According to DFT (PBE), Ga2LuAlO6 (R3) (remark: doubtful: it includes the strain energy of another functional's geometry) has an excess enthalpy over a mechanical mixture of R3c GaAlO3 and R3c GaLuO3 of 29.38 meV per atom.